transition-state theory on optB88-vdW//r²SCAN+rVV10 predicts that H2O adsorbed on a full inhibitor layer of ethanol (bound by EtOH + OH* → C2H5O* + H2O; 5.4 per nm²) on amorphous Al2O3 with 7.2 OH per 100 Å² of surface (A = 1.11 nm², P = 10 Pa) (remark: r2SCAN+rVV10 missed its lab check on layers' densities and losses; one patch of a glass that a learned potential made; the reference surface relaxed to a lower form; the slab has a lower form) has a log10 of the fractional coverage of physisorbed or chemisorbed intact molecules in equilibrium with the gas at 250 °C, not counting reactions of -4.4.

ωB97M-V//ωB97X-D3(BJ) gives the electron-induced loss of a singly charged oxygen cation from gas-phase SOF leaving neutral SF and 2 free electrons (remark: not checked against measurements; unsure, as CCSD(T) disagrees) an Eth (thermochemical, 0 K) of 19.16 eV.

r²SCAN+rVV10 predicts that initially bare Ag(100), after adsorbing 6.0 Br per nm² (1.33 nm² cell) (remark: from a provisional projection) has a pre-modification mean ICOHP of the Ag-Ag back bonds that survive, at surface Ag that becomes bonded to 2 added Br of -0.65 eV and a mean ICOHP of remaining silver–silver back bonds after the modification at surface Ag attached to 2 added Br of -0.59 eV.

DD-PBE0 on HSE06 geometries predicts that the (N_O–Mg_Si) defect complex in α-quartz silica in P3221, No. 154 (q = -1, S = 1, approximate C1 symmetry) has a sum of Mg atomic spin populations of 0.00 electrons, a sum of N atomic spin populations of 1.85 electrons, a sum of O atomic spin populations of 0.12 electrons and a sum of Si atomic spin populations of 0.02 electrons.